First-principles data

We ran r²SCAN+U on Cl8Cs2TlU (P2/m) and found that its formation energy is -1.84 eV per atom.
We ran r²SCAN+rVV10 on Cl6Na2Pb (R-3) and found that its formation energy is -1.47 eV per atom.
When AcCuLaSe4 (P2_1/m) is calculated with r²SCAN+rVV10, the formation energy is -1.77 eV per atom.
We ran r²SCAN+U on F6KNpRb2 (P2_1/c) and found that its formation energy is -3.40 eV per atom.
We ran r²SCAN+rVV10 on In3SbSe6 (P2_1/m) and found that its formation energy is -0.53 eV per atom.
We ran r²SCAN+rVV10 on Ag2Bi2CaSr (P3m1) and found that its formation energy is -0.68 eV per atom.
When ClF (P21/c) is calculated with r²SCAN+rVV10, the formation energy is -0.49 eV per atom.
When Co7Hf3Ni2 (R-3m) is calculated with r2SCAN meta-GGA, the formation energy is -0.25 eV per atom.
We ran r2SCAN meta-GGA on Ag4InSc2 (R-3m) and found that its formation energy is -0.24 eV per atom.
When AuHfInZr (P4mm) is calculated with r2SCAN meta-GGA, the formation energy is -0.43 eV per atom.
We ran r2SCAN meta-GGA on HfRuTe (F-43m) and found that its formation energy is -0.72 eV per atom.
We ran r²SCAN+U on AgCuO2 (C2) and found that its formation energy is -0.49 eV per atom.
We ran r2SCAN meta-GGA on SrCu4Al4 (I4/m) and found that its formation energy is -0.25 eV per atom.
When Mg2Pd9Rh (P4/mmm) is calculated with r2SCAN meta-GGA, the formation energy is -0.29 eV per atom.
When B4Ga3LaO12 (R32) is calculated with r2SCAN meta-GGA, the formation energy is -2.59 eV per atom.
We ran r²SCAN+rVV10 on NiMnFeS3 (P21/m) and found that its formation energy is -0.57 eV per atom.
We ran r²SCAN+U on F12Fr2LiMn3 (R-3) and found that its formation energy is -2.96 eV per atom.
When Cl4Li2Pb (I-42d) is calculated with r2SCAN meta-GGA, the formation energy is -1.75 eV per atom.
When Ba2MgMo4O22Se4 (P1) is calculated with r²SCAN+U, the formation energy is -1.84 eV per atom.
We ran r2SCAN meta-GGA on SrCu2Si2 (I4/mmm) and found that its formation energy is -0.38 eV per atom.
When LaIn4 (Imma) is calculated with r2SCAN meta-GGA, the formation energy is -0.48 eV per atom.
When Al3Mg7 (C2/m) is calculated with r2SCAN meta-GGA, the formation energy is 0.02 eV per atom.
We ran r²SCAN+rVV10 on Cl6HK2Sc (C2/m) and found that its formation energy is -2.05 eV per atom.
We ran r2SCAN meta-GGA on GaLaZn (P6_3mc) and found that its formation energy is -0.63 eV per atom.